[r2SCAN+rVV10] bare α-Al2O3 (0001) substrate, surface O atom (bonded to 3 Al, and to Si of the adsorbate; 0.2 Å below the adsorbate-free surface's top heavy atom) beside the adsorbed product of the step SiCl3* → SiCl2* + Cl* (earlier: Si2Cl6 dissociates at its bond to SiCl3; SiCl3 = trichlorosilyl), at a coverage of 0.73/nm² (remark: the product may have lower forms): smallest bond length d(O–Al) = 1.87 Å, largest bond length d(O–Al) = 2.07 Å, interatomic distance of the O-Si bond (substrate to adsorbate) = 1.74 Å